- AlN, neutral N-on-Al antisite defect (N$_{\mathrm{Al}}$) in a sheet, calculated in a cell of 32 atoms: DFT-PBE electron work function 2.90 eV
- NbP$_{2}$Ta [Imm2, No. 44], Si on the P site (Si$_{\mathrm{P}}$) (site 3 of 6), with 8.33% silicon: DFT-PBE a-axis length 3.358 angstrom, b lattice parameter 3.338 angstrom, cell length c 34.28 angstrom, avg. dopant–NN distance (6 neighbors) 2.562 angstrom, per-atom volume change ΔV/V$_{0}$ 0.471 %
- AlInN$_{2}$(11$\bar{2}$0) surface [P3m1, No. 156], film thickness 5.0 Å: DFT-PBE average nearest-neighbor distance ⟨d$_{NN}$⟩ 1.915 angstrom, separation of the film's two opposite outermost atomic planes 3.614 angstrom, shortest interatomic distance 1.816 angstrom
- AlCoCu(110) surface [F$\bar{4}$3m, No. 216], film thickness 7.8 Å: DFT-PBE average nearest-neighbor distance ⟨d$_{NN}$⟩ 2.353 angstrom, separation of the film's two opposite outermost atomic planes 6.119 angstrom, shortest interatomic distance 2.278 angstrom
- AlAs$_{3}$Ga$_{2}$(010) surface [Imm2, No. 44], film thickness 6.1 Å: HSE06@PBE ionization potential 5.62 eV
- HfTa2C3 [C2/m]: DFT-PBEsol near-Fermi-level density of states (DOS, window half-width ≈ 0.4 eV) 0.274 states/eV per atom
- wurtzite ZnO [P63mc], (10-10) surface, 11.4 Å film: HSE06@PBE theoretical E$_{gap}$ 2.50 eV; vs expt.: bulk ZnO (P63mc): band gap 3.2 eV (300 K)
- Al3As2Sb [P3m1], (11-20) surface, 4.1 Å film: HSE06@PBE conduction band minimum below the vacuum level 3.42 eV
- NOTa [C2/m, No. 12]: DFT-PBEsol (remark: doubtful) harmonic mean of the directional hole effective masses 1.076 m₀
- Br$_{3}$CdCs [P6$_{3}$/mmc, No. 194], In on the Cd site (In$_{\mathrm{Cd}}$), 1 out of 6: DFT-PBEsol a-axis length 7.632 angstrom, cell length c 6.755 angstrom, avg. dopant–NN distance (6 neighbors) 2.875 angstrom, per-atom volume change ΔV/V$_{0}$ 1.116 %
- AlGaN$_{2}$ [P3m1, No. 156]: DFT-PBE volume per atom 11.3 Å³ per atom
- wolframite-type MgO$_{4}$W(001) surface, film thickness 10.0 Å: PET-OMAD-S (machine-learned potential) surface formation energy 1.17 J m-2
- CdZn4S5 [R3m], (11-20) surface, 7.7 Å film: B3LYP+D4 conduction band minimum below the vacuum level 3.22 eV
- Cr$_{2}$Se$_{3}$ [R$\bar{3}$, No. 148], neutral Cr vacancy defect (Vac$_{\mathrm{Cr}}$) (site 3 of 3), calculated in a cell of 30 atoms: DFT (LDA) near-Fermi-level density of states (DOS, window half-width ≈ 0.4 eV) 0.463 states/eV per atom, degree of spin polarisation around E$_{F}$ -0.95 %, total magnetization of the cell 1.301 μ_B, largest local spin magnetic moment μ$_{spin}$ 2.986 μ_B
- CdGeLi$_{2}$O$_{4}$ [C222$_{1}$, No. 20]: HSE06@PBE theoretical largest spacing between adjacent energy levels near the Fermi level 3.971 eV, theoretical electronic gap between occupied and empty levels 3.971 eV
- Bi2RuFeO6 [R3], Pt substituting for Ru, 1 in 4: DFT-PBE (remark: not the ground state) largest local spin magnetic moment μ$_{spin}$ 3.440 μ_B